DFT results

## β-Si3N4, In on the Si site (In_{Si})
HSE06 results
remark: a lower state may be missing; not checked against measurements
PL band width W(300 K) for electron capture by the 0 state: 0.67 eV

## ferroelectric orthorhombic ZrO2, interstitial N (N_{i})
HSE06 results
remark: a lower state may be missing; this method missed its lab check on levels
PL band width W(300 K) for hole capture by the -1 state: 0.78 eV

## ferroelectric orthorhombic HfO2, Ag on the Hf site (Ag_{Hf})
DD-RSH-CAM results
PL band width W(300 K) for electron capture by the -2 state: 0.73 eV

## ferroelectric LiNbO3 (R3c), interstitial Zn
DD-RSH-CAM results
remark: a lower state may be missing; the guest may have taken a host atom's site; this method missed its lab check on levels
PL band width W(300 K) for hole capture by the +1 state: 0.73 eV